Simulation summary

amorphous 93.6GeO2–6.4Ta2O5 (mol%)
functional: DFT-r2SCAN
remark: a learned potential made the glass
zero-frequency dielectric constant: 6.51

glassy Y–Hf–O–N (24.4 at.% Y, 16.3 at.% Hf, 39.8 at.% O and 19.6 at.% N)
functional: DFT-r2SCAN
remark: a learned potential made the glass
zero-frequency dielectric constant: 23.1

amorphous Si0.95B0.05O0.625N0.9
functional: DFT-r2SCAN
remark: a learned potential made the glass
zero-frequency dielectric constant: 7.00

amorphous Sn38In35Ga27 oxide
functional: DFT-r2SCAN
remark: a learned potential made the glass
zero-frequency dielectric constant: 15.4

amorphous Sb40S60
functional: DFT-r2SCAN
remark: a learned potential made the glass
zero-frequency dielectric constant: 19.6

amorphous Zr62Ta38 oxide
functional: DFT-r2SCAN
remark: a learned potential made the glass
zero-frequency dielectric constant: 22.1

amorphous Ge25Te75
functional: DFT-r2SCAN
remark: a learned potential made the glass
zero-frequency dielectric constant: 34.1

amorphous 71.7ZnO–19.6SiO2–8.7Ga2O3 (mol%)
functional: DFT-r2SCAN
remark: a learned potential made the glass
zero-frequency dielectric constant: 10.9

amorphous Si56Al44 oxynitride with 35% N
functional: DFT-r2SCAN
remark: a learned potential made the glass
zero-frequency dielectric constant: 7.26

amorphous Ge45Se42Te13
functional: DFT-r2SCAN
remark: a learned potential made the glass
zero-frequency dielectric constant: 17.6

amorphous 78.7ZnO–14.9SnO2–6.4In2O3 (mol%)
functional: DFT-r2SCAN
remark: a learned potential made the glass
zero-frequency dielectric constant: 13.4

amorphous As17Ge14Se57Te12
functional: DFT-r2SCAN
remark: a learned potential made the glass
zero-frequency dielectric constant: 11.4

amorphous 59SiO2–31.7MgO–6La2O3–3.3K2O (mol%)
functional: DFT-r2SCAN
remark: a learned potential made the glass
zero-frequency dielectric constant: 7.41

amorphous Sb34S43Se23
functional: DFT-r2SCAN
remark: a learned potential made the glass
zero-frequency dielectric constant: 16.8

amorphous 70.1SiO2–13B2O3–16.9GeO2 (mol%)
functional: DFT-r2SCAN
remark: a learned potential made the glass
zero-frequency dielectric constant: 4.08

amorphous B54Si28H18 (ρ = 1.640 g/cm³)
functional: DFT-r2SCAN
remark: a learned potential made the glass
zero-frequency dielectric constant: 9.36

amorphous Si33Ge17S50
functional: DFT-r2SCAN
remark: a learned potential made the glass
zero-frequency dielectric constant: 8.13

amorphous 97.4ZrO2–2.6Ta2O5 (mol%)
functional: DFT-r2SCAN
remark: a learned potential made the glass
zero-frequency dielectric constant: 25.7

amorphous Ta50Ti50 oxide
functional: DFT-r2SCAN
remark: a learned potential made the glass
zero-frequency dielectric constant: 24.9

amorphous 48.1Al2O3–37Y2O3–14.8SiO2 (mol%)
functional: DFT-r2SCAN
remark: a learned potential made the glass
zero-frequency dielectric constant: 11.0

amorphous 50.7ZrO2–24.6Al2O3–24.6La2O3 (mol%)
functional: DFT-r2SCAN
remark: a learned potential made the glass
zero-frequency dielectric constant: 18.5

amorphous 71TiO2–21SiO2–8GeO2 (mol%)
functional: DFT-r2SCAN
remark: a learned potential made the glass
zero-frequency dielectric constant: 15.5

amorphous Ti61Ta39 oxide
functional: DFT-r2SCAN
remark: a learned potential made the glass
zero-frequency dielectric constant: 25.9

amorphous 42.9Y2O3–57.1HfO2 (mol%)
functional: DFT-r2SCAN
remark: a learned potential made the glass
zero-frequency dielectric constant: 19.9